Simulation summary

compound & space group & system & functional & remark & me* [m_e] \\
\hline
BaSrHfS4 & Cmcm & - & AK13 & doubtful & 0.35 \\
Cu2BiInSe4 & I-42m & - & DFT-PBEsol & - & 0.61 \\
C3HClTe3 & P21/c & pressure: 4 GPa & rVV10 & - & 0.68 \\
Cu2CdSiS2Se2 & C2 & - & DFT-HSE06 & - & 0.18 \\
Pb2H7NS & Cc & - & r²SCAN+rVV10+SOC & - & 0.42 \\
C4H10N4O2 & P-1 & - & rVV10 & doubtful: the cell isn't fully relaxed & 1.10 \\
HgZn3Se3Te & R3m & - & DFT-r2SCAN & - & 0.07 \\
strontium stannate & Imma & +2.4% [010] uniaxial strain & mTASK & - & 0.32 \\
Mg4Zn3CdSe8 & C2 & - & DFT-HSE06 & - & 0.17 \\
beta-magnesium pyrovanadate & - & +0.5% [010] uniaxial strain & DFT-r2SCAN & - & 6.20 \\
HfZrSiO6 & I4mm & fixed HfZrTiO6 cell & DFT-r2SCAN & - & 0.28 \\
PbB2ZrO6 & R-3 & - & DFT (LDA) & - & 0.76 \\